Computed values

clean (0001) surface of ruthenium, reaction Hf(NO3)4 → HfN4O12* (with its ring open) at a full inhibitor layer of acetylacetone (enol) (bound by Hacac → C5H7O2* + ½ H2; 2.5 per nm²), 1.57 nm² of surface per supercell; r²SCAN+rVV10 (remark: not checked against measurements; the inhibitors move aside, over an unknown barrier); reaction energy (from the separated reactants to the adsorbed products) -3.68 eV
elementary step Ti(NH)I3* → TiNI3* + H* at the N/Ti-terminated (100) surface of TiN; r²SCAN+rVV10//rev-vdW-DF2 (remark: this method puts whole depositions too far uphill); reaction energy (each species adsorbed separately) 0.85 eV
Al–ligand bond scission on Al-terminated Al3Ta(110) (Al(N(CH3)2)F2* → AlF2* + N(CH3)2*); RPBE//rev-vdW-DF2 (remark: this method puts whole depositions too far uphill); reaction energy (each species adsorbed separately) 0.65 eV
hydroxylated monoclinic ZrO2(-111), with 2.3 terminal OH, 2.3 bridging OH and 2.3 H2O per nm², etch step *Zr + *OH + HCl(g) → *Zr-Cl + H2O(g) (HCl turning OH into H2O), simulation box with 1.33 nm² in-plane area; RPBE//r²SCAN+rVV10 (remark: not checked against measurements); reaction energy (from the separated reactants to the separated products) -0.46 eV; reaction energy (from the separated reactants to the separated products, at the best site found) -0.41 eV; reaction energy (from the separated reactants to the adsorbed products, before desorption) -0.85 eV; desorption energy of the gaseous product 0.40 eV
surface scission of the Al–CH3CH(CH2)CH3 bond, Al(CH3CH(CH2)CH3)* → Al* + CH3CH(CH2)CH3*, on NiAl(110) with mixed Al/Ni termination; rev-vdW-DF2 (remark: this method puts whole depositions too far uphill); reaction energy (each species adsorbed separately) 1.25 eV
CH3CH2OH* + Br* → CH3CH2O* + HBr* on Mo(110); RPBE//rev-vdW-DF2 (remark: not checked against measurements); reaction energy (each species adsorbed separately) 1.08 eV
the reaction Ta(NH)I* → Ta(HI)N* on N-terminated ε-TaN(10-11); RPBE//rev-vdW-DF2 (remark: this method puts whole depositions too far uphill); reaction energy (each species adsorbed separately) 2.33 eV
amorphous HfO2 with 6.7 OH per nm², reaction PH2(tBu) → C4H10P* + H* (by P-H scission, with the H going to the surface's O; PH2(tBu) = (tert-butyl)phosphine), 1.19 nm² cell; HSE06-D3(BJ)//r²SCAN+rVV10 (remark: not checked against measurements; one patch of a glass that a learned potential made; other bonds change too); reaction energy (from the separated reactants to the adsorbed products, with the surface annealed) -0.44 eV